DFT results

Q: What does HSE06 ΔSCF on r²SCAN+rVV10 geometries give for a surface Al atom (bonded to 3 O, and to C of the adsorbate; 0.4 Å above the adsorbate-free surface's top heavy atom) beside intact adsorbed CH2 on clean α-Al2O3(0001) (areal coverage of 0.73 per square nanometer) (remark: its calibration, in a metal, may not carry over)?
A: The Al 2p3/2 BE (vs. E_vac of the adsorbate-free surface, one-point calibration to experiment) is 78.30 eV.

Task: estimate the HSE06 ΔSCF on r²SCAN+rVV10 geometries result for a surface Al atom (bonded to 3 N, and to N of the adsorbate; 0.1 Å below the adsorbate-free surface's top heavy atom; one of 2 alike) beside intact adsorbed N2H4 on clean AlN(10-10) (areal coverage of 1.08 per square nanometer) (remark: its lab check passed, but had no case like this; its calibration, in a metal, may not carry over).
Answer: Al 2p3/2 BE (vs. E_vac of the adsorbate-free surface, one-point calibration to experiment) 77.93 eV

Task: estimate the PBEsol ΔSCF on r²SCAN+rVV10 geometries result for a surface Al atom (bonded to H and 8 Al; 0.3 Å above the adsorbate-free surface's top heavy atom) beside the adsorbed product of the step SiH4 → SiH3* + H* on bare Al(111) (coverage 0.91 per nm²) (remark: its lab check passed, but had no case like this; the product may have lower forms).
Answer: Al 2p3/2 binding energy (referenced to the Fermi level, calibrated to one measured line) 72.49 eV and Al 2p3/2 binding energy shift relative to the substrate peak -0.16 eV

Q: What does PBEsol ΔSCF on r²SCAN+rVV10 geometries give for an Al atom (in AlClHO; bonded to O and Cl, and to 2 O of the surface) of the adsorbed product of the step O-AlMeCl* + H2O → O-AlCl(OH)* + CH4 (earlier: AlMe2Cl monomer binds at O-H and loses Me as CH4) on hydroxylated m-HfO2(-111) slab with 2.3 singly coordinated and 2.3 bridge-bonded OH groups per nm² of surface (areal coverage of 0.76 per square nanometer) (remark: its lab check passed, but had no case like this; its calibration, in a metal, may not carry over; the product may have lower forms)?
A: The Al 2p3/2 BE (vs. E_vac of the adsorbate-free surface, one-point calibration to experiment) is 79.37 eV.

Q: What does PBEsol ΔSCF on r²SCAN+rVV10 geometries give for an Al atom (in CH3AlCl; bonded to C and Cl, and to Ge of the surface) of reacted AlMe2Cl (split into CH3AlCl (on Ge and Si) and CH3 (on Si)) on Si0.5Ge0.5(100)-p(2×2) (clean, asymmetric-dimer model) (areal coverage of 0.82 per square nanometer) (remark: its lab check passed, but had no case like this; one random arrangement of the alloy; its calibration, in a metal, may not carry over; other products may be lower)?
A: The Al 2p3/2 BE (vs. E_vac of the adsorbate-free surface, one-point calibration to experiment) is 79.02 eV.

Task: estimate the PBEsol ΔSCF on r²SCAN+rVV10 geometries result for an Al atom (in C2H6Al; bonded to 2 C, and to 2 O of the surface) of the adsorbed product of the step O-H* + AlMe3 → O-AlMe2* + CH4 on (0001) surface of α-quartz (SiO2) with 9.7 geminal silanol groups per nm² (areal coverage of 0.70 per square nanometer) (remark: its lab check passed, but had no case like this; its calibration, in a metal, may not carry over; the product may have lower forms).
Answer: Al 2p3/2 BE (vs. E_vac of the adsorbate-free surface, one-point calibration to experiment) 78.61 eV

Q: What does r²SCAN ΔSCF on r²SCAN+rVV10 geometries give for an Al atom (in C2H6Al; bonded to 2 C, and to 2 Au of the surface) of the adsorbed product of the step AlMe3 → AlMe2* + Me* on bare Au(111) (coverage 0.86 per nm²) (remark: its lab check passed, but had no case like this; the real surface's full reconstruction is left out; its calibration, in a metal, may not carry over; the product may have lower forms)?
A: The Al 2p3/2 binding energy (referenced to the Fermi level, calibrated to one measured line) is 72.40 eV.

Q: What does PBEsol ΔSCF on r²SCAN+rVV10 geometries give for an Al atom (bonded to 4 Co of the surface) of the adsorbed product of the step AlMe* → Al* + Me* (earlier: AlMe3 monomer dissociates at its bond to Me, then the fragment gives Me to the face) on pristine cobalt (0001) substrate (areal coverage of 1.19 per square nanometer) (remark: its lab check passed, but had no case like this; its calibration, in a metal, may not carry over; the product may have lower forms)?
A: The Al 2p3/2 binding energy (referenced to the Fermi level, calibrated to one measured line) is 72.36 eV.

Task: estimate the PBEsol ΔSCF on r²SCAN+rVV10 geometries result for an Al atom (bonded to 3 C, and to N of the surface) of intact adsorbed AlMe3 on NH/TiN(111) (1 ML, bulk-continuation N sites) (areal coverage of 1.08 per square nanometer) (remark: its lab check passed, but had no case like this; an idealized termination; its calibration, in a metal, may not carry over; the hole is probably overscreened in this small cell).
Answer: Al 2p3/2 binding energy (referenced to the Fermi level, calibrated to one measured line) 72.54 eV

Task: estimate the RPBE ΔSCF on r²SCAN+rVV10 geometries result for an Al atom (in C2H6Al; bonded to 2 C, and to 2 Si and 2 Ti of the surface) of reacted AlHMe2 (split into C2H6Al (on Si and Ti) and H (on Si and Ti)) on clean (001)-oriented C54 TiSi2 surface (areal coverage of 0.64 per square nanometer) (remark: its lab check passed, but had no case like this; the thin slab distorts; the surface is metastable, as it has a lower form; its calibration, in a metal, may not carry over; other products may be lower).
Answer: Al 2p3/2 binding energy (referenced to the Fermi level, calibrated to one measured line) 72.63 eV